GGA-PBEsol gives Au_4 cluster on TiN(111) with F at 100% of the next-layer N sites (prior to any reaction with the substrate) (remark: the same calculation in r2SCAN+rVV10 missed its lab check; a larger cell may hold a lower, longer shape; rests on an intact structure that is metastable against reacting with the surface; an idealized termination) a flat-lying to heaped or upright conversion energy of -0.08 eV.